First-principles data

At the r²SCAN+D3(BJ) level, Mg2Hg4Se5S in Cm (remark: doubtful: it includes the strain energy of another functional's geometry) shows a ΔH_mix relative to MgHg2S3 (Cmc21) and MgHg2Se3 (Cmc21) of -4.719 meV per atom.